Computed values

With r²SCAN, we obtain for Cs2Cu2ThS4 in #12 a density of 5.33 g/cm³, an energy above competing phases of 19 meV/atom and a cohesive energy of 4.42 eV/atom.
Calculations on Hf6N5 in #12 with PBEsol yield a density of 13.88 g/cm³, an energy above competing phases of 4 meV/atom and a states at Fermi level of 0.35 per eV per atom.